DFT results

CoGeTi (space group P-62m) (biaxially strained by -0.8% in the (0001) plane) was studied in DFT-PBEsol, where its lattice strain perpendicular to the (0001) planes equals 0.835 %. BrNTa (space group P-3m1) (biaxially strained by +3% in the (0001) plane) was studied in PBE+D3(BJ), where its lattice strain perpendicular to the (0001) planes equals -1.751 %. PbTiCSe (space group R3m) (+1.5% biaxial strain in the (0001) plane) was studied in rev-vdW-DF2, where its lattice strain perpendicular to the (0001) planes equals -1.078 %. Within DFT-r2SCAN, ZrTiNb2N4 (space group R3m) (+1% biaxial strain in the (0001) plane) is found to have a lattice strain perpendicular to the (0001) planes of -0.899 %. Within rev-vdW-DF2, ordered W0.5Mo0.5Te2 (space group P-6m2) (biaxially strained by -1% in the (0001) plane) is found to have a lattice strain perpendicular to the (0001) planes of 0.498 %. Within DFT-r2SCAN, TaW2Mo3C6 (space group P3m1) (+0.75% biaxial strain in the (0001) plane) is found to have a lattice strain perpendicular to the (0001) planes of -0.269 %. NaSb3O9 (space group P6/mmm) (+2% biaxial strain in the (0001) plane) was studied in DFT-PBE, where its lattice strain perpendicular to the (0001) planes equals -0.242 %. cinnabar-type CdTe (space group P3121) (+0.75% biaxial strain in the (0001) plane) was studied in DFT-PBE, where its lattice strain perpendicular to the (0001) planes equals -0.791 %. Within DFT-r2SCAN, BiNa2O6Sb (space group R3) (biaxially strained by +0.5% in the (0001) plane) is found to have a lattice strain perpendicular to the (0001) planes of -0.353 %. HfSn2 (space group P6222) (+2.4% biaxial strain in the (0001) plane) was studied in DFT-r2SCAN, where its lattice strain perpendicular to the (0001) planes equals -0.735 %. ordered In0.5Ga0.5N (space group P3m1) (biaxially strained by +4.5% in the (0001) plane) was studied in DFT-PBEsol, where its lattice strain perpendicular to the (0001) planes equals -2.800 %. ordered Mg0.5Zn0.5O (space group P3m1) (biaxially strained by +3% in the (0001) plane) was studied in DFT-PBEsol, where its lattice strain perpendicular to the (0001) planes equals -4.421 %. MoN2V (space group P-3m1) (biaxially strained by +1.5% in the (0001) plane) was studied in DFT-PBEsol, where its lattice strain perpendicular to the (0001) planes equals -0.709 %. ordered Sn0.25Si0.75C (space group P3m1) (biaxially strained by +1% in the (0001) plane) was studied in DFT-PBEsol, where its lattice strain perpendicular to the (0001) planes equals -0.259 %. ordered Ta0.375Nb0.625N (space group P3m1) (biaxially strained by -1.5% in the (0001) plane) was studied in DFT-r2SCAN, where its lattice strain perpendicular to the (0001) planes equals 0.543 %. Within DFT-PBE, ordered Hg0.5Zn0.5Te (space group P3m1) (biaxially strained by +1.5% in the (0001) plane) is found to have a lattice strain perpendicular to the (0001) planes of -0.861 %. Within DFT-PBE, hcp Ti (biaxially strained by +1.5% in the (0001) plane) is found to have a lattice strain perpendicular to the (0001) planes of -1.257 %. Within PBE+D3(BJ), BGaNP (space group P-6m2) (biaxially strained by -1.2% in the (0001) plane) is found to have a lattice strain perpendicular to the (0001) planes of -0.001 %. Se6Sn2Ta (space group P-3m1) (biaxially strained by +3% in the (0001) plane) was studied in PBE+D3(BJ), where its lattice strain perpendicular to the (0001) planes equals -2.281 %. AlTiGeN (space group P-6m2) (-1% biaxial strain in the (0001) plane) was studied in rev-vdW-DF2, where its lattice strain perpendicular to the (0001) planes equals 0.527 %. ordered Mg0.5Zn0.5Te (space group P3m1) (biaxially strained by +2% in the (0001) plane) was studied in DFT-PBE, where its lattice strain perpendicular to the (0001) planes equals -1.264 %. HfMn6Sn6 (space group P6/mmm) (biaxially strained by +1.5% in the (0001) plane) was studied in DFT-PBE, where its lattice strain perpendicular to the (0001) planes equals -0.595 %. Ge2SbScTe5 (space group P3m1) (biaxially strained by -1% in the (0001) plane) was studied in rev-vdW-DF2, where its lattice strain perpendicular to the (0001) planes equals 0.793 %. CHf2In MAX phase (space group P63/mmc) (biaxially strained by +4.5% in the (0001) plane) was studied in DFT-PBE, where its lattice strain perpendicular to the (0001) planes equals -2.214 %. S4SnTi (space group P3m1) (biaxially strained by -2% in the (0001) plane) was studied in PBE+D3(BJ), where its lattice strain perpendicular to the (0001) planes equals 1.116 %. Within DFT-PBE, Co5Cu (space group P-3m1) (biaxially strained by -1.6% in the (0001) plane) is found to have a lattice strain perpendicular to the (0001) planes of 0.925 %. NiAs-type NiS (biaxially strained by +1.2% in the (0001) plane) was studied in DFT-PBE, where its lattice strain perpendicular to the (0001) planes equals -1.052 %. Within PBE+D3(BJ), ReS3SeSn (space group P3m1) (biaxially strained by -1.5% in the (0001) plane) is found to have a lattice strain perpendicular to the (0001) planes of 0.721 %. MoN2Ti (space group P-6m2) (biaxially strained by +2% in the (0001) plane) was studied in DFT-PBEsol, where its lattice strain perpendicular to the (0001) planes equals -0.723 %. Within DFT-PBE, ordered Zn0.5Cd0.5Se0.25Te0.75 (space group R3m) (biaxially strained by -2.4% in the (0001) plane) is found to have a lattice strain perpendicular to the (0001) planes of 1.661 %. Within DFT-PBEsol, C2N3Nb5 (space group R-3m) (biaxially strained by +2.4% in the (0001) plane) is found to have a lattice strain perpendicular to the (0001) planes of -2.308 %. Within DFT-PBE, Rh3W (space group P63/mmc) (biaxially strained by +1% in the (0001) plane) is found to have a lattice strain perpendicular to the (0001) planes of -0.705 %.